## Ti2TaPt (#131)
DFT-r2SCAN results
resistivity–mean free path product along the worst axis: 20.3 ×10⁻¹⁶ Ω m²

## LaNiPd (Immm)
DFT-r2SCAN results
resistivity–mean free path product along the worst axis: 29.8 ×10⁻¹⁶ Ω m²